First-principles data

Crystal	Symmetry	Functional	Remark	Result
Li2FeCr(PO4)2	P21/m	r2SCAN+U	-	average spin moment m_s per Fe site including the moments it induces 4 μB; average spin moment m_s per Cr site including the moments it induces 4 μB
MnCrGeO6	P42nm	r2SCAN+U	-	average spin moment m_s per Mn site including the moments it induces 3 μB; average spin moment m_s per Cr site including the moments it induces 2 μB
Fr2MnS2	Ibam	DFT-r2SCAN	-	average spin moment m_s per Mn site including the moments it induces 4.86 μB
Gd(TeO3)F	P21/m	DFT-r2SCAN	-	average spin moment m_s per Gd site including the moments it induces 7 μB
Zn2NiAsO6	C2/c	r2SCAN+U	-	average spin moment m_s per Ni site including the moments it induces 1 μB
Ta3VMn2	P4/mmm	DFT-r2SCAN	With all its spins parallel, the crystal lies 4.7 meV per spin above this order in r2SCAN, which is far less than in the model. So its spins don't follow the model, and none of these values can be relied on	average spin moment m_s per V site including the moments it induces 0.49 μB
gamma-manganese monosulfide	P63mc	DFT-r2SCAN	-	average spin moment m_s per Mn site including the moments it induces 4.78 μB
KCoB4O6F3	P21/c	r2SCAN+U	-	average spin moment m_s per Co site including the moments it induces 3 μB
ZnMnF4	C2/c	r2SCAN+U	-	average spin moment m_s per Mn site including the moments it induces 5 μB
Zr3V2Ge3	P63/mcm	DFT-r2SCAN	With all its spins parallel, the crystal lies 117 meV per spin above this order in r2SCAN, which is far less than in the model. So its spins don't follow the model, and none of these values can be relied on	average spin moment m_s per V site including the moments it induces 1.39 μB
SrMn2V2O8	I41cd	DFT-r2SCAN	-	average spin moment m_s per Mn site including the moments it induces 4.93 μB
C7H14MnO12	P-1	r2SCAN+U+rVV10	-	average spin moment m_s per Mn site including the moments it induces 5 μB
PbCoPaO5	C2/c	r2SCAN+U	-	average spin moment m_s per Co site including the moments it induces 4 μB
KY2MnO5	Immm	DFT-r2SCAN	-	average spin moment m_s per Mn site including the moments it induces 3.94 μB
BiCrF5	C2/c	r2SCAN+U	-	average spin moment m_s per Cr site including the moments it induces 4 μB
EuAgSb	P63/mmc	r2SCAN+U	-	average spin moment m_s per Eu site including the moments it induces 6.99 μB
SrCoF6	C2/m	r2SCAN+U	-	average spin moment m_s per Co site including the moments it induces 1 μB
RbCr4O8	I4/m	DFT-r2SCAN	-	average spin moment m_s per Cr site including the moments it induces 2.25 μB
V3AuC	Pm-3m	DFT-r2SCAN	-	average spin moment m_s per V site including the moments it induces 1.11 μB
potassium hexafluoromanganate	P63mc	r2SCAN+U	-	average spin moment m_s per Mn site including the moments it induces 3 μB
Tl4MoF7	C2/m	r2SCAN+U	-	average spin moment m_s per Mo site including the moments it induces 3 μB
CuCrTaO6	P42nm	DFT-r2SCAN	-	average spin moment m_s per Cu site including the moments it induces 1.61 μB; average spin moment m_s per Cr site including the moments it induces 1.62 μB
Ba4Ta3VO12	Im-3m	DFT-r2SCAN	-	average spin moment m_s per V site including the moments it induces 2 μB
K3LiCr2Cl9	P-3m1	r2SCAN+U	-	average spin moment m_s per Cr site including the moments it induces 3.5 μB